DFT results

- trigonal ordered InTe0.25Se0.25S0.5 (space group No. 156): SevenNet-l3i5+D3(BJ) (machine-learned potential) bulk modulus 28 GPa
- tetragonal BaMnO2S (space group No. 123): CHGNet 0.3.0 (machine-learned potential) bulk modulus 89 GPa
- Tl2As2SnS6 (space group P-3): DFT-PBE bulk modulus 24 GPa
- orthorhombic BAlAsSb (space group No. 25): DFT-PBEsol bulk modulus 78 GPa
- tetragonal NbRu: DFT-PBEsol bulk modulus 257 GPa
- cubic Ti (space group No. 225): RPBE bulk modulus 104 GPa; vs lab value: Ti (phase not stated): bulk modulus = 109.5 GPa (80 K)
- hexagonal ordered In0.5Ga0.5S (space group No. 187): PBE+D3(BJ) bulk modulus 32 GPa
- PdPt3Si4 (space group Pm): PET-OMat-S (machine-learned potential) bulk modulus 167 GPa
- tetragonal AgPt2BiO4 (space group No. 139): MACE-MPA-0 (machine-learned potential) bulk modulus 154 GPa
- rhombohedral ordered NaTa0.5Nb0.5O3 (space group No. 146): SevenNet-0 (machine-learned potential) bulk modulus 111 GPa
- SrCaCd4As4 (space group C2/m): DFT-PBEsol bulk modulus 54 GPa
- monoclinic ScTaO4 (space group No. 14): SevenNet-l3i5 (machine-learned potential) bulk modulus 195 GPa
- trigonal ordered InTe0.5Se0.25S0.25 (space group No. 156): PBE+D3(BJ) bulk modulus 27 GPa
- rhombohedral TiNb5N6 (space group No. 155): PET-MAD-S 1.6 (machine-learned potential) bulk modulus 237 GPa
- rhombohedral La4Y2O9 (space group No. 146): DFT-r2SCAN bulk modulus 127 GPa
- orthorhombic CaPbZr2O6 (space group No. 38): DFT-PBEsol bulk modulus 122 GPa